Calculated properties

Formula; Space group; Theory; Correction by diffusion Monte Carlo to the cohesive energy [eV per atom]
rhombohedral Ca₂SBr₂; R3̄m; diffusion Monte Carlo on cohesion (with LDA's fixed nodes, against r2SCAN+rVV10); -0.15
monoclinic ScPS₄; C2/c; diffusion Monte Carlo on cohesion (with LDA's fixed nodes, against r2SCAN+rVV10); -0.22
orthorhombic K₂BaMgI₆; Cmc2₁; diffusion Monte Carlo on cohesion (with LDA's fixed nodes, against r2SCAN); 0.06
Ca2(BO3)F; Pnma; diffusion Monte Carlo on cohesion (with LDA's fixed nodes, against r2SCAN); -0.10
cubic CaMgSi; F4̄3m; diffusion Monte Carlo on cohesion (with LDA's fixed nodes, against r2SCAN); -0.21
rhombohedral SiB₂CS₂; R3m; diffusion Monte Carlo on cohesion (with LDA's fixed nodes, against r2SCAN+rVV10); -0.15
beta-Si₃N₄; -; diffusion Monte Carlo on cohesion (with LDA's fixed nodes, against r2SCAN); 0.06
SiSe2; Ibam; diffusion Monte Carlo on cohesion (with LDA's fixed nodes, against r2SCAN); 0.04
trigonal Cs₉(CN)₂Cl₇; P31m; diffusion Monte Carlo on cohesion (with LDA's fixed nodes, against r2SCAN); 0.09
monoclinic ZrF₄; P2₁/c; diffusion Monte Carlo on cohesion (with LDA's fixed nodes, against r2SCAN); 0.10
orthorhombic Be₃₇Si₅P₂₆; C222; diffusion Monte Carlo on cohesion (with LDA's fixed nodes, against r2SCAN); -0.23
trigonal Sc₂O₂Se; P3̄m1; diffusion Monte Carlo on cohesion (with LDA's fixed nodes, against r2SCAN+rVV10); -0.27
ScAlO₃ perovskite; -; diffusion Monte Carlo on cohesion (with LDA's fixed nodes, against r2SCAN); 0.02
triclinic Mg₂Zr₅O₁₂; P1̄; diffusion Monte Carlo on cohesion (with LDA's fixed nodes, against r2SCAN); 0.00
rhombohedral Ba₂PI; R3̄m; diffusion Monte Carlo on cohesion (with LDA's fixed nodes, against r2SCAN); -0.01
tetragonal Be₁₃C₅N₂; P4/mmm; diffusion Monte Carlo on cohesion (with LDA's fixed nodes, against r2SCAN); -0.30
Cs2SiF6; Fm-3m; diffusion Monte Carlo on cohesion (with LDA's fixed nodes, against r2SCAN); 0.03
Be4SiC3; R-3m; diffusion Monte Carlo on cohesion (with LDA's fixed nodes, against r2SCAN); -0.22
tetragonal LiBO₂; -; diffusion Monte Carlo on cohesion (with LDA's fixed nodes, against r2SCAN); 0.01
trigonal B₂PS; P3̄m1; diffusion Monte Carlo on cohesion (with LDA's fixed nodes, against r2SCAN+rVV10); -0.19
B6As; R-3m; diffusion Monte Carlo on cohesion (with LDA's fixed nodes, against r2SCAN+rVV10); -0.25
SiTe2; Ibam; diffusion Monte Carlo on cohesion (with LDA's fixed nodes, against r2SCAN); 0.13
orthorhombic SiF₄; Pbcn; diffusion Monte Carlo on cohesion (with LDA's fixed nodes, against r2SCAN); 0.06
rhombohedral SiI₃; R3̄; diffusion Monte Carlo on cohesion (with LDA's fixed nodes, against r2SCAN); 0.04